crystal  system  theory  remark  position of the band's lowest-lying mode in the harmonic approximation [cm-1]  ν̃_harm of the band's highest-wavenumber component [cm-1]
clean Si(100)-p(2×2) with buckled dimers  band of the antisymmetric deformation of CH3 bonded to Si (mixed with the umbrella of CH3 bonded to N; 6 modes per cell) at the reacting site after the step SiMe3(NMe2) → SiMe3* + NMe2*, supercell cross-section 1.2 nm²  r2SCAN+rVV10  the product may have lower forms  1420  1445